Simulation summary

When In2Ga3AlN6 [Pm] (-1.5% biaxial strain in the (001) plane) is calculated with PBE, the longest distance from In to its first shell of neighbours is 2.184 Å and the strain normal to the (001) plane is 0.725 %.
Measurements on unstrained Cs2SnCl6 (vacancy-ordered double perovskite, Fm-3m) find a band gap of 3.9 eV. When vacancy-ordered double perovskite cesium hexachlorostannate (-0.75% biaxial strain in the (001) plane) is calculated with GLLB-SC, the computed smallest direct gap is 5.006 eV.
We ran PBEsol on ordered CdS0.5Se0.5 [P3m1] (remark: without LO-TO splitting) and found that its highest zone-center phonon is 262 cm⁻¹.
We ran PBE+U on RbBe3MnF9 [P-6c2] and found that its volume is 14.6 Å³ per atom.
We ran WC on CaBe2As2 [P-3m1] (-1% uniaxial strain along [0001]) and found that its computed smallest direct gap is 1.459 eV.
We ran r2SCAN on CrMo3N4 [P63mc] (at 5 GPa) and found that its density of states within about 0.4 eV of the Fermi level is 0.425 states/eV per atom.
When CrNb3N4 [R-3m] is calculated with PBE, the volume is 10.3 Å³ per atom.
We ran r2SCAN on Pb3ZrTi2O9 [Pm] (+1.5% shear strain between [100] and [010]) and found that its energy relative to the unstrained cell is 0.502 meV/atom and its shear stress is 0.830 GPa.
When SrSnHf2O6 [P4/mmm] (at 6 GPa) is calculated with PBEsol, the lattice constant a is 4.069 Å, the lattice constant c is 8.144 Å, the density is 8.118 g/cm³, the mean distance to the nearest neighbour is 2.201 Å, the shortest distance from Hf to its first shell of neighbours is 2.035 Å and the longest distance from Hf to its first shell of neighbours is 2.037 Å.
When ordered SnS0.5Se1.5 [P-3m1] (-1.5% biaxial strain in the (0001) plane) is calculated with PBE0@PBE, the computed smallest direct gap is 2.066 eV.
When vanadium(III) oxychloride (VOCl) [Pmmn] (+2.25% biaxial strain in the (001) plane, other dimensions held) is calculated with rVV10, the magnetic moment is 0.67 μB per atom.
We ran MS2 on ordered Hf0.5Zr0.5N [P4/mmm] (+3% biaxial strain in the (001) plane) and found that its computed band gap is 0.00 eV.
We ran PBEsol+SOC on Al3InP2As2 [Fmm2] and found that its computed smallest direct gap is 1.340 eV.
Experiment gives GaP (F-43m) a band gap of 2.26 eV (approximate). When cubic gallium phosphide is calculated with HSEsol, the computed band gap is 2.16 eV.
When GeSi3O8 [P2/m] (-3.6% uniaxial strain along [100]) is calculated with rigid-ion Morse (force field), the energy relative to the unstrained cell is 13.26 meV/atom and the uniaxial stress, positive in tension is -13.90 GPa.
We ran rev-vdW-DF2 on cotunnite-type stannous chloride (+3% biaxial strain in the (100) plane) and found that its longest distance from Sn to its first shell of neighbours is 3.371 Å and its strain normal to the (100) plane is -2.423 %.